Simulation summary

According to r²SCAN, orthorhombic Y₂Sc₃N₅ (No. 71) has a lowest Γ-point phonon frequency excluding acoustic modes (imaginary reported as negative) of 114.5 cm⁻¹.

According to PBE+D3, rhombohedral As₂Se₃ (No. 166) has a lowest Γ-point phonon frequency excluding acoustic modes (imaginary reported as negative) of 65.25 cm⁻¹.

At the r²SCAN level, CuPt-ordered InGaP₂ shows a lowest Γ-point phonon frequency excluding acoustic modes (imaginary reported as negative) of 64.01 cm⁻¹.

At the PBE+D3(BJ) level, monoclinic SnZnS₂ (No. 8) shows a lowest Γ-point phonon frequency excluding acoustic modes (imaginary reported as negative) of 71.46 cm⁻¹, an average high-frequency dielectric constant of 10.46 and an orientationally averaged refractive index in the long-wavelength limit of 3.235.

According to MACE-MPA-0 (machine-learned potential), trigonal MoSiC₂ (No. 156) has a lowest Γ-point phonon frequency excluding acoustic modes (imaginary reported as negative) of -72.53 cm⁻¹.

According to rVV10, Pb2SnI6 (P-3m1) (-1.5% biaxial strain in the (0001) plane) has a lowest Γ-point phonon frequency excluding acoustic modes (imaginary reported as negative) of 14.76 cm⁻¹.

According to PET-OMAD-S (machine-learned potential), InAl3Sb4 (R3m) has a lowest Γ-point phonon frequency excluding acoustic modes (imaginary reported as negative) of 32.13 cm⁻¹.

According to PBEsol, tetragonal YSi₂TaO₈ (No. 119) has a lowest Γ-point phonon frequency excluding acoustic modes (imaginary reported as negative) of 114.8 cm⁻¹.

At the MACE-MPA-0 (machine-learned potential) level, ZrPtGe2Si2 (C2) shows a lowest Γ-point phonon frequency excluding acoustic modes (imaginary reported as negative) of -64.32 cm⁻¹.

At the PET-OMat-S (machine-learned potential) level, CuCo2CrO4 (C2/m) shows a lowest Γ-point phonon frequency excluding acoustic modes (imaginary reported as negative) of 94.57 cm⁻¹.

At the LDA level, ZnO (+2.4% uniaxial strain along [0001]) shows a lowest Γ-point phonon frequency excluding acoustic modes (imaginary reported as negative) of 89.66 cm⁻¹.

According to PBEsol, rhombohedral CsNaO₈I₂ (No. 166) has a lowest Γ-point phonon frequency excluding acoustic modes (imaginary reported as negative) of 41.15 cm⁻¹, an average high-frequency dielectric constant of 2.791, an orientationally averaged refractive index in the long-wavelength limit of 1.671 and an extraordinary minus ordinary refractive index of -0.024.

At the PBEsol+D3(BJ) level, trigonal Al₃P₂As (No. 156) shows a lowest Γ-point phonon frequency excluding acoustic modes (imaginary reported as negative) of 72.10 cm⁻¹.

According to PBEsol, orthorhombic La₂Ti₂O₇ (No. 36) (-1.5% biaxial strain in the (010) plane, other dimensions held) has a lowest Γ-point phonon frequency excluding acoustic modes (imaginary reported as negative) of 47.74 cm⁻¹.

According to revPBE, orthorhombic SnCdSSe (No. 25) has a lowest Γ-point phonon frequency excluding acoustic modes (imaginary reported as negative) of 39.49 cm⁻¹.

At the MACE-MPA-0 (machine-learned potential) level, trigonal ZrSi₃C₄ (No. 156) shows a lowest Γ-point phonon frequency excluding acoustic modes (imaginary reported as negative) of 68.77 cm⁻¹.

According to SevenNet-l3i5 (machine-learned potential), cubic CeB₆ (No. 221) (+0.5% uniaxial strain along [111]) has a lowest Γ-point phonon frequency excluding acoustic modes (imaginary reported as negative) of 144.5 cm⁻¹.

At the MACE-MPA-0 (machine-learned potential) level, orthorhombic Ba₂SbNbO₆ (No. 38) shows a lowest Γ-point phonon frequency excluding acoustic modes (imaginary reported as negative) of -74.25 cm⁻¹.

At the GFN1-xTB (tight binding) level, TiN (+2% biaxial strain in the (001) plane) shows a lowest Γ-point phonon frequency excluding acoustic modes (imaginary reported as negative) of 237.1 cm⁻¹.

According to PET-OMAD-S+D3(BJ) (machine-learned potential), trigonal Mo₂S₃Se (No. 156) (+2.4% shear strain between [11-20] and [0001]) has a lowest Γ-point phonon frequency excluding acoustic modes (imaginary reported as negative) of 35.43 cm⁻¹.

According to MACE-MPA-0+D3(BJ) (machine-learned potential), HgZnTe2 (P-4m2) (on the lattice of CdZnTe2) has a lowest Γ-point phonon frequency excluding acoustic modes (imaginary reported as negative) of 25.81 cm⁻¹.

At the PBE level, orthorhombic Si₂CGe (No. 25) shows a lowest Γ-point phonon frequency excluding acoustic modes (imaginary reported as negative) of 157.5 cm⁻¹.

According to PBE, InAlN2 (P3m1) (+2% uniaxial strain along [0001]) has a lowest Γ-point phonon frequency excluding acoustic modes (imaginary reported as negative) of 143.0 cm⁻¹.

At the MEAM (force field) level, monoclinic Co₃Pd (No. 12) shows a lowest Γ-point phonon frequency excluding acoustic modes (imaginary reported as negative) of 122.2 cm⁻¹.

According to EAM (force field), B11 TiAg (+1.5% uniaxial strain along [100], other dimensions held) has a lowest Γ-point phonon frequency excluding acoustic modes (imaginary reported as negative) of 80.56 cm⁻¹.

At the GFN1-xTB (tight binding) level, trigonal Al₃PAs₂ (No. 156) shows a lowest Γ-point phonon frequency excluding acoustic modes (imaginary reported as negative) of 45.72 cm⁻¹.

At the r²SCAN level, trigonal Mg₃SbBi (No. 156) (+1.6% biaxial strain in the (0001) plane, other dimensions held) shows a lowest Γ-point phonon frequency excluding acoustic modes (imaginary reported as negative) of 63.84 cm⁻¹.

At the MACE-MPA-0 (machine-learned potential) level, orthorhombic CSiO₄ (No. 20) shows a lowest Γ-point phonon frequency excluding acoustic modes (imaginary reported as negative) of 83.62 cm⁻¹.

According to PBE+D3(BJ), Na6SbBi (P-6m2) has a lowest Γ-point phonon frequency excluding acoustic modes (imaginary reported as negative) of 44.05 cm⁻¹.

At the PET-OMAD-S (machine-learned potential) level, orthorhombic ZrHf₂Nb (No. 25) shows a lowest Γ-point phonon frequency excluding acoustic modes (imaginary reported as negative) of 38.02 cm⁻¹.

At the PBEsol level, tetragonal TiTaO₄ (No. 115) shows a lowest Γ-point phonon frequency excluding acoustic modes (imaginary reported as negative) of -182.3 cm⁻¹.

At the PET-OMAD-S (machine-learned potential) level, monoclinic In₅Ga₃Te₈ (No. 5) shows a lowest Γ-point phonon frequency excluding acoustic modes (imaginary reported as negative) of 24.79 cm⁻¹.